First-principles data

PBEsol predicts that a (110)-oriented surface of MgLa₃Y₂ [P4/mmm] (10.3 Å thick) has a mean distance to the nearest neighbour of 3.399 Å, a distance between the film's outermost nuclei of 7.533 Å and a shortest distance between two atoms of 3.338 Å.
r2SCAN gives a (100)-oriented surface of BaZnIn₃ [I4mm] (7.1 Å thick) a mean distance to the nearest neighbour of 2.964 Å, a distance between the film's outermost nuclei of 5.177 Å and a shortest distance between two atoms of 2.747 Å.
r2SCAN predicts that a (10-11)-oriented surface of HfNiSi [R-3m] (7.0 Å thick) has a mean distance to the nearest neighbour of 2.396 Å, a distance between the film's outermost nuclei of 6.046 Å and a shortest distance between two atoms of 2.224 Å.
r2SCAN predicts that a (0001)-oriented surface of Ba₈Sr₆Ir [R-3] (14.1 Å thick) has a mean distance to the nearest neighbour of 3.708 Å, a distance between the film's outermost nuclei of 10.73 Å and a shortest distance between two atoms of 2.992 Å.
r2SCAN gives the (11-20) surface of RuIrNi2Al4 [R-3m] (8.3 Å film) a mean distance to the nearest neighbour of 2.485 Å, a distance between the film's outermost nuclei of 6.444 Å and a shortest distance between two atoms of 2.422 Å.
r2SCAN predicts that a (100)-oriented surface of MgY₂Se₃ [I4/mmm] (7.9 Å thick) has a mean distance to the nearest neighbour of 2.739 Å, a distance between the film's outermost nuclei of 6.308 Å and a shortest distance between two atoms of 2.591 Å.
r2SCAN gives a (11-20)-oriented surface of CaPtAs [P-6m2] (8.4 Å thick) a mean distance to the nearest neighbour of 2.600 Å, a distance between the film's outermost nuclei of 6.859 Å and a shortest distance between two atoms of 2.389 Å.
r2SCAN gives the (0001) surface of Mn [P63/mmc] (4.0 Å film) a mean distance to the nearest neighbour of 2.281 Å, a distance between the film's outermost nuclei of 1.785 Å and a shortest distance between two atoms of 2.281 Å.